Computed values

crystal, symmetry, functional, remark, result, experiment
Kr, Pm-3n, r2SCAN+D3(BJ)-ATM+SOC, -, computed minimum direct band gap 7.669 eV, "Kr (solid, Fm-3m): band gap 11.7 eV (20 K, optical absorption)"
orthorhombic In4NSb3, "Pmm2, #25", LDA, doubtful: it includes the strain energy of another functional's geometry, formation energy from the elements 0.06 eV per atom, -